Simulation summary

Compound	Space group	Case	Theory	Result
WRu3	Imm2	-	TPSS	N(E) within ~0.2 eV of EF 0.819 states/eV per atom; mean magnitude of the group velocity on the Fermi surface 4.796 10⁵ m/s
Pd3NiAu2	P4/mmm	on the lattice of Pd3NiCu2	MS0	N(E) within ~0.2 eV of EF 0.539 states/eV per atom; spin polarisation of the electronic states near the Fermi level -36.19 %; largest atomic spin magnetic moment 1.043 μ_B
Ti6GaSn	Pmm2	-	vdW-DF-C09	N(E) within ~0.2 eV of EF 0.944 states/eV per atom
Fe2Co5Zn	I4/mmm	-	PBEsol	N(E) within ~0.2 eV of EF 0.916 states/eV per atom; spin polarisation of the electronic states near the Fermi level -65.45 %; largest atomic spin magnetic moment 2.707 μ_B
CdZn4Se5	I4/mmm	-	PBEsol	N(E) within ~0.2 eV of EF 0.331 states/eV per atom
CoAu2Sn2	P3m1	-	r2SCAN+SOC	N(E) within ~0.2 eV of EF 0.444 states/eV per atom
Cu4AgAl5	P4/mmm	+2.4% uniaxial strain along [110]	PBEsol	N(E) within ~0.2 eV of EF 0.312 states/eV per atom
HfCoCu4	F-43m	-	r2SCAN	N(E) within ~0.2 eV of EF 0.599 states/eV per atom; spin polarisation of the electronic states near the Fermi level -23.27 %; largest atomic spin magnetic moment 1.770 μ_B
HfZr4Zn5	P4/mmm	-0.8% uniaxial strain along [100]	HSE06	N(E) within ~0.2 eV of EF 0.197 states/eV per atom; energy relative to the unstrained structure 0.276 meV atom⁻¹; longitudinal stress in uniaxial tension (+) or compression (−) -0.619 GPa
Zr6CBi	R-3	-	r2SCAN	N(E) within ~0.2 eV of EF 0.491 states/eV per atom; Voigt–Reuss–Hill shear modulus 56.23 GPa; Hill Young's modulus EH 143.9 GPa; second-order elastic constant C11 186.0 GPa; second-order elastic constant C12 64.95 GPa; second-order elastic constant C13 72.51 GPa
AgAuNiSn	P3m1	-	HSEsol	N(E) within ~0.2 eV of EF 0.248 states/eV per atom; mean magnitude of the group velocity on the Fermi surface 5.871 10⁵ m/s
Ru2Co5Ni3	P3m1	-	BEEF-vdW	N(E) within ~0.2 eV of EF 1.203 states/eV per atom; spin polarisation of the electronic states near the Fermi level -38.27 %; largest atomic spin magnetic moment 1.766 μ_B